{"formula": "Mn(C3H4N2)(H2O)5²⁺ (aq)", "case": "octahedral, sextet, ligand bound by 1 ring N, protonated at ring N; ligand, in any protonation state: imidazole", "xc": "ωB97M-V/SMD//B3LYP-D4 with no outer waters", "HOMO energy [eV]": -9.298, "LUMO energy (may be a diffuse state) [eV]": 0.359, "continuum solvation energy [kJ/mol]": -802.6, "dipole moment (about the center of mass) [D]": 9.45}
{"formula": "aqueous [RhCl4(H2O)2]⁻", "case": "octahedral, singlet", "xc": "ωB97M-V/SMD//B3LYP-D4 with no outer waters", "HOMO energy [eV]": -9.232, "LUMO energy (may be a diffuse state) [eV]": -0.199, "continuum solvation energy [kJ/mol]": -277.8, "dipole moment (about the center of mass) [D]": 12.40}
{"formula": "[TiCl6]2− in water", "case": "octahedral, singlet", "xc": "ωB97M-V/SMD//B3LYP-D4 with no outer waters", "HOMO energy [eV]": -9.379, "LUMO energy (may be a diffuse state) [eV]": -0.770, "continuum solvation energy [kJ/mol]": -667.3, "dipole moment (about the center of mass) [D]": 0.01}
{"formula": "[TiO(OH)4]2− in water", "case": "distorted square pyramidal, singlet", "xc": "ωB97M-V/SMD//B3LYP-D4 with no outer waters", "HOMO energy [eV]": -9.568, "LUMO energy (may be a diffuse state) [eV]": 0.931, "continuum solvation energy [kJ/mol]": -952.8, "dipole moment (about the center of mass) [D]": 0.62}
{"formula": "aqueous [Co(C2HO4)(H2O)5]⁺", "case": "octahedral, quartet, ligand bound by 1 carboxyl O, protonated at carboxyl O; ligand, in any protonation state: oxalate", "xc": "ωB97M-V/SMD//B3LYP-D4 with no outer waters", "HOMO energy [eV]": -10.186, "LUMO energy (may be a diffuse state) [eV]": 0.425, "continuum solvation energy [kJ/mol]": -437.1, "dipole moment (about the center of mass) [D]": 24.72}
{"formula": "[Ge(C6H4O2)(OH)3]⁻(aq)", "case": "trigonal bipyramidal, singlet, ligand bound by 2 phenolic O; ligand, in any protonation state: catecholate", "xc": "ωB97M-V/SMD//B3LYP-D4 with no outer waters", "HOMO energy [eV]": -7.762, "LUMO energy (may be a diffuse state) [eV]": 0.748, "continuum solvation energy [kJ/mol]": -251.0, "dipole moment (about the center of mass) [D]": 4.52}
{"formula": "[Ru(C6H4O2)2(H2O)2]⁻(aq)", "case": "octahedral, doublet, ligand bound by 4 phenolic O; ligand, in any protonation state: catecholate", "xc": "ωB97M-V/SMD//B3LYP-D4 with no outer waters", "HOMO energy [eV]": -7.004, "LUMO energy (may be a diffuse state) [eV]": 0.053, "continuum solvation energy [kJ/mol]": -310.7, "dipole moment (about the center of mass) [D]": 8.19}
{"formula": "aqueous [GeF2(OH)3]⁻", "case": "trigonal bipyramidal, singlet", "xc": "ωB97M-V/SMD//B3LYP-D4 with no outer waters", "HOMO energy [eV]": -11.155, "LUMO energy (may be a diffuse state) [eV]": 0.703, "continuum solvation energy [kJ/mol]": -270.7, "dipole moment (about the center of mass) [D]": 5.33}
{"formula": "aqueous species HfF(H2O)7³⁺", "case": "dodecahedral, singlet", "xc": "ωB97M-V/SMD//B3LYP-D4 with no outer waters", "HOMO energy [eV]": -12.964, "LUMO energy (may be a diffuse state) [eV]": 0.251, "continuum solvation energy [kJ/mol]": -1963.6, "dipole moment (about the center of mass) [D]": 15.13}
{"formula": "Ti(SO4)(H2O)5²⁺ (aq)", "case": "pentagonal bipyramidal, singlet, ligand bound by 2 sulfuryl O; ligand, in any protonation state: sulfate", "xc": "ωB97M-V/SMD//B3LYP-D4 with no outer waters", "HOMO energy [eV]": -11.449, "LUMO energy (may be a diffuse state) [eV]": -1.895, "continuum solvation energy [kJ/mol]": -1138.9, "dipole moment (about the center of mass) [D]": 29.98}
{"formula": "[Si(C6H6O7)(OH)3]⁻(aq)", "case": "trigonal bipyramidal, singlet, ligand bound by 1 alcohol O and 1 carboxyl O, protonated at carboxyl O ×2; ligand, in any protonation state: citrate", "xc": "ωB97M-V/SMD//B3LYP-D4 with no outer waters", "HOMO energy [eV]": -10.124, "LUMO energy (may be a diffuse state) [eV]": 0.730, "continuum solvation energy [kJ/mol]": -276.2, "dipole moment (about the center of mass) [D]": 5.26}
{"formula": "aqueous species Ru(NH3)2(H2O)4³⁺", "case": "octahedral, doublet", "xc": "ωB97M-V/SMD//B3LYP-D4 with no outer waters", "HOMO energy [eV]": -10.529, "LUMO energy (may be a diffuse state) [eV]": -1.601, "continuum solvation energy [kJ/mol]": -1910.9, "dipole moment (about the center of mass) [D]": 3.51}
{"formula": "[Zn(HO2)(H2O)5]⁺ in aqueous solution", "case": "octahedral, singlet, ligand bound by 1 O, protonated at O; ligand, in any protonation state: peroxide", "xc": "ωB97M-V/SMD//B3LYP-D4 with no outer waters", "HOMO energy [eV]": -9.306, "LUMO energy (may be a diffuse state) [eV]": 0.501, "continuum solvation energy [kJ/mol]": -355.2, "dipole moment (about the center of mass) [D]": 7.59}
{"formula": "aqueous [WO2(HPO4)(OH)(H2O)2]⁻", "case": "distorted octahedral, singlet, ligand bound by 1 phosphoryl O, protonated at phosphoryl O; ligand, in any protonation state: phosphate", "xc": "ωB97M-V/SMD//B3LYP-D4 with no outer waters", "HOMO energy [eV]": -10.316, "LUMO energy (may be a diffuse state) [eV]": 0.760, "continuum solvation energy [kJ/mol]": -352.7, "dipole moment (about the center of mass) [D]": 14.35}
{"formula": "[Ni(C2O4)(OH)(H2O)3]⁻(aq)", "case": "octahedral, triplet, ligand bound by 2 carboxyl O; ligand, in any protonation state: oxalate", "xc": "ωB97M-V/SMD//B3LYP-D4 with no outer waters", "HOMO energy [eV]": -9.022, "LUMO energy (may be a diffuse state) [eV]": 0.702, "continuum solvation energy [kJ/mol]": -406.3, "dipole moment (about the center of mass) [D]": 15.59}
{"formula": "[Fe(C2H3O2)2(H2O)4]⁺ in aqueous solution", "case": "octahedral, sextet, ligand bound by 2 carboxyl O; ligand, in any protonation state: acetate", "xc": "ωB97M-V/SMD//B3LYP-D4 with no outer waters", "HOMO energy [eV]": -10.693, "LUMO energy (may be a diffuse state) [eV]": -1.700, "continuum solvation energy [kJ/mol]": -320.6, "dipole moment (about the center of mass) [D]": 10.89}
{"formula": "aqueous species C2HF3O2", "case": "singlet, protonated at carboxyl O; ligand, in any protonation state: trifluoroacetate", "xc": "ωB97M-V/SMD//B3LYP-D4 with no outer waters", "HOMO energy [eV]": -11.565, "LUMO energy (may be a diffuse state) [eV]": 0.898, "continuum solvation energy [kJ/mol]": -18.6, "dipole moment [D]": 3.32}
{"formula": "aqueous [Sc(NO3)(H2O)5]²⁺", "case": "pentagonal bipyramidal, singlet, ligand bound by 2 O; ligand, in any protonation state: nitrate", "xc": "ωB97M-V/SMD//B3LYP-D4 with no outer waters", "HOMO energy [eV]": -11.593, "LUMO energy (may be a diffuse state) [eV]": 0.091, "continuum solvation energy [kJ/mol]": -952.1, "dipole moment (about the center of mass) [D]": 16.61}
{"formula": "[Cr(OH)2(H2O)4]⁺ in aqueous solution", "case": "octahedral, quartet", "xc": "ωB97M-V/SMD//B3LYP-D4 with no outer waters", "HOMO energy [eV]": -9.792, "LUMO energy (may be a diffuse state) [eV]": 0.478, "continuum solvation energy [kJ/mol]": -345.9, "dipole moment (about the center of mass) [D]": 4.57}
{"formula": "aqueous I⁻", "case": "singlet", "xc": "ωB97M-V/SMD//B3LYP-D4 with no outer waters", "HOMO energy [eV]": -8.031, "LUMO energy (may be a diffuse state) [eV]": 1.075, "continuum solvation energy [kJ/mol]": -234.9}
{"formula": "water-solvated [PtCl4(H2O)2] complex", "case": "octahedral, singlet", "xc": "ωB97M-V/SMD//B3LYP-D4 with no outer waters", "HOMO energy [eV]": -10.474, "LUMO energy (may be a diffuse state) [eV]": -1.670, "continuum solvation energy [kJ/mol]": -142.9, "dipole moment [D]": 14.37}
{"formula": "water-solvated [Ru(C4H4O6)(H2O)3] complex", "case": "octahedral, singlet, ligand bound by 1 alcohol OH and 2 carboxyl O, protonated at alcohol O and coordinated alcohol O; ligand, in any protonation state: L-tartrate", "xc": "ωB97M-V/SMD//B3LYP-D4 with no outer waters", "HOMO energy [eV]": -7.794, "LUMO energy (may be a diffuse state) [eV]": 0.577, "continuum solvation energy [kJ/mol]": -274.2, "dipole moment [D]": 23.54}
{"formula": "water-solvated [Cu(CH2N5)2(H2O)3] complex", "case": "square pyramidal, doublet, ligand bound by 2 ring N; ligand, in any protonation state: 5-aminotetrazolate", "xc": "ωB97M-V/SMD//B3LYP-D4 with no outer waters", "HOMO energy [eV]": -9.235, "LUMO energy (may be a diffuse state) [eV]": -0.689, "continuum solvation energy [kJ/mol]": -204.0, "dipole moment [D]": 14.81}
{"formula": "[VF7]2− in water", "case": "pentagonal bipyramidal, singlet", "xc": "ωB97M-V/SMD//B3LYP-D4 with no outer waters", "HOMO energy [eV]": -10.621, "LUMO energy (may be a diffuse state) [eV]": -1.647, "continuum solvation energy [kJ/mol]": -845.0, "dipole moment (about the center of mass) [D]": 0.01}
{"formula": "[VF3(H2O)3]⁺ in aqueous solution", "case": "octahedral, doublet", "xc": "ωB97M-V/SMD//B3LYP-D4 with no outer waters", "HOMO energy [eV]": -11.794, "LUMO energy (may be a diffuse state) [eV]": -2.100, "continuum solvation energy [kJ/mol]": -350.7, "dipole moment (about the center of mass) [D]": 8.09}
{"formula": "aqueous [Cu(SO4)2]³⁻ ion", "case": "linear, singlet, ligand bound by 2 sulfuryl O; ligand, in any protonation state: sulfate", "xc": "ωB97M-V/SMD//B3LYP-D4 with no outer waters", "HOMO energy [eV]": -8.654, "LUMO energy (may be a diffuse state) [eV]": 0.848, "continuum solvation energy [kJ/mol]": -1616.9, "dipole moment (about the center of mass) [D]": 6.65}
{"formula": "aqueous [SnCl6]²⁻", "case": "octahedral, singlet", "xc": "ωB97M-V/SMD//B3LYP-D4 with no outer waters", "HOMO energy [eV]": -9.716, "LUMO energy (may be a diffuse state) [eV]": -0.547, "continuum solvation energy [kJ/mol]": -658.0, "dipole moment (about the center of mass) [D]": 0.01}
{"formula": "water-solvated [Au(NH3)(OH)] complex", "case": "linear, singlet", "xc": "ωB97M-V/SMD//B3LYP-D4 with no outer waters", "HOMO energy [eV]": -9.484, "LUMO energy (may be a diffuse state) [eV]": 1.083, "continuum solvation energy [kJ/mol]": -91.9, "dipole moment [D]": 10.53}
{"formula": "aqueous [InCl3(OH)(H2O)2]⁻", "case": "distorted octahedral, singlet", "xc": "ωB97M-V/SMD//B3LYP-D4 with no outer waters", "HOMO energy [eV]": -9.897, "LUMO energy (may be a diffuse state) [eV]": 0.239, "continuum solvation energy [kJ/mol]": -305.8, "dipole moment (about the center of mass) [D]": 12.94}
{"formula": "aqueous [Zr(C10H12N2O8)(H2O)2]", "case": "dodecahedral, singlet, ligand bound by 2 amine N and 4 carboxyl O; ligand, in any protonation state: ethylenediaminetetraacetate", "xc": "ωB97M-V/SMD//B3LYP-D4 with no outer waters", "HOMO energy [eV]": -10.401, "LUMO energy (may be a diffuse state) [eV]": 0.647, "continuum solvation energy [kJ/mol]": -232.7, "dipole moment [D]": 2.85}
{"formula": "aqueous [Cu(NO2)(H2O)5]⁺", "case": "octahedral, doublet, ligand bound by 1 N; ligand, in any protonation state: nitrite", "xc": "ωB97M-V/SMD//B3LYP-D4 with no outer waters", "HOMO energy [eV]": -9.898, "LUMO energy (may be a diffuse state) [eV]": -1.023, "continuum solvation energy [kJ/mol]": -338.1, "dipole moment (about the center of mass) [D]": 9.24}
{"formula": "Al(C3H7NO2)(OH)(H2O)4²⁺ (aq)", "case": "octahedral, singlet, ligand bound by 1 carboxyl O, protonated at amine N; ligand, in any protonation state: β-alaninate", "xc": "ωB97M-V/SMD//B3LYP-D4 with no outer waters", "HOMO energy [eV]": -10.711, "LUMO energy (may be a diffuse state) [eV]": 0.390, "continuum solvation energy [kJ/mol]": -868.2, "dipole moment (about the center of mass) [D]": 11.54}